Computed values

crystal, system, functional, remark, ¹⁷O quadrupolar coupling constant C_Q [MHz], EFG tensor asymmetry
amorphous InGaZnO4 of low density (4.75 g/cm³), "O atom (of a hydroxyl; neighbours Ga at 1.87 Å (which has 4 O), Ga at 1.90 Å (4 O); H at 1.000 Å; 1.0 Å from the defect) at interstitial H (charge +1; as a hydroxyl; nearest metals Ga at 2.5 Å, Ga at 2.5 Å, Zn at 2.6 Å, In at 2.9 Å and In at 3.2 Å)", LAK on r²SCAN geometries, such values missed their lab check; a learned potential made the glass; the structure isn't a minimum in HSE06, 7.00, 0.55